Crystal; Space group; Method; Magnetisation μ_0M [T]
rhombohedral MnIn₅Br₈; R3m, #160; r²SCAN+U+rVV10; 0.095